r2SCAN+rVV10 run on Fm-3m Al(110) on Pnma Sb2Se3(100), fit 2 finished: closest atomic contact across the interface = 2.39 Å, interface dipole potential = 0.0199 eV
r2SCAN+rVV10 run on hexagonal Re(0001)/trigonal Nd2O2Se(0001) finished: closest atomic contact across the interface = 1.97 Å, interface dipole potential = 2.09 eV
r2SCAN+rVV10 run on Fm-3m Ag(100) on P4/nmm LaCuOSe(102) finished: closest atomic contact across the interface = 2.30 Å, interface dipole potential = 0.829 eV
r2SCAN+rVV10 run on Fm-3m Al(100) on P31c Ge3N4(10-10) finished: closest atomic contact across the interface = 1.82 Å, interface dipole potential = 0.161 eV
r2SCAN+rVV10 run on Pm-3m CoAl(110) on C2/m Al2O3(100) finished: closest atomic contact across the interface = 2.11 Å, interface dipole potential = 0.945 eV
r2SCAN+rVV10 run on hexagonal MgB2(0001)/hexagonal CdS(10-10) finished: closest atomic contact across the interface = 2.52 Å, interface dipole potential = 0.0303 eV
r2SCAN+rVV10 run on scheelite ZrGeO4(001)/cubic Sc4C3(100) finished: closest atomic contact across the interface = 2.00 Å
r2SCAN+rVV10 run on hexagonal LiPd(10-10)/orthorhombic Ba2ZnAs2(110) finished: closest atomic contact across the interface = 2.58 Å, interface dipole potential = 2.86 eV
r2SCAN+rVV10 run on bcc Cr(111)/cubic Cs2PbCl6(111) finished: closest atomic contact across the interface = 2.41 Å, interface dipole potential = -1.11 eV
r2SCAN+rVV10 run on cubic CoGa(110)/M'-type GdTaO4(001), coincidence cell 3 finished: closest atomic contact across the interface = 1.98 Å, interface dipole potential = 0.787 eV
r2SCAN+rVV10 run on hexagonal Nd(0001)/GaSe(0001) (P6_3/mmc) finished: closest atomic contact across the interface = 3.05 Å, interface dipole potential = -0.804 eV
r2SCAN+rVV10 run on cubic PdCu3(110)/monoclinic ScAl3N4(010) [wurtzite (11-20)] finished: closest atomic contact across the interface = 1.88 Å, interface dipole potential = 0.780 eV